Simulation summary

Cu8P4Sr [No. 87] by r2SCAN meta-GGA → nearest neighbours (Cu–P) 2.24 Å, nearest neighbours (Sr–P) 3.34 Å
O11S2V2 [No. 14] by r2SCAN meta-GGA → nearest neighbours (S–O) 1.44 Å, nearest neighbours (V–O) 1.55 Å
Ga2Y2Zn15 [No. 166] by r2SCAN meta-GGA → nearest neighbours (Zn–Zn) 2.51 Å, nearest neighbours (Ga–Ga) 2.54 Å, nearest neighbours (Y–Ga) 3.03 Å
I10La6Ru [No. 2] by r2SCAN+rVV10 → nearest neighbours (La–Ru) 2.62 Å, nearest neighbours (La–I) 3.17 Å
Al4Au2Sc3 [No. 12] by r2SCAN meta-GGA → nearest neighbours (Au–Al) 2.54 Å, nearest neighbours (Sc–Al) 2.95 Å
Cr3O24P6V [No. 1] by r2SCAN+U → nearest neighbours (P–O) 1.51 Å, nearest neighbours (Cr–O) 1.80 Å, nearest neighbours (V–O) 1.82 Å
Rh5Sc4Y [No. 123] by r2SCAN meta-GGA → nearest neighbours (Sc–Rh) 2.76 Å, nearest neighbours (Y–Rh) 2.94 Å
Ir2PtY3Zn3 [No. 189] by r2SCAN meta-GGA → nearest neighbours (Pt–Zn) 2.65 Å, nearest neighbours (Ir–Zn) 2.72 Å, nearest neighbours (Y–Ir) 2.90 Å
Ba2Cu6PdPt [No. 166] by r2SCAN meta-GGA → nearest neighbours (Cu–Cu) 2.43 Å, nearest neighbours (Pt–Cu) 2.45 Å, nearest neighbours (Pd–Cu) 2.52 Å, nearest neighbours (Ba–Cu) 3.17 Å
CuPuRbSe2Te [No. 11] by r2SCAN+rVV10 → nearest neighbours (Cu–Se) 2.50 Å, nearest neighbours (Cu–Te) 2.61 Å, nearest neighbours (Pu–Se) 2.82 Å, nearest neighbours (Rb–Se) 3.43 Å
Ba2Ga6Ir [No. 164] by r2SCAN meta-GGA → nearest neighbours (Ir–Ga) 2.50 Å, nearest neighbours (Ba–Ga) 3.40 Å
Cu4InMg [No. 216] by r2SCAN meta-GGA → nearest neighbours (Cu–Cu) 2.46 Å, nearest neighbours (Cu–In) 2.90 Å, nearest neighbours (Mg–Cu) 2.90 Å